DFT results

With HSE06, we obtain for Al0.75Sc0.25N (wurtzite), B content 8.33% of cation sites (zero pressure, one Al32Sc12B4N48 SQS, single-domain state) (remark: not checked against measurements) an e33 piezoelectric coefficient of 2.24 C m⁻², an e31 piezoelectric coefficient of -0.59 C m⁻², an e15 piezoelectric coefficient of -0.26 C m⁻² and an e31,f of -1.72 C m⁻².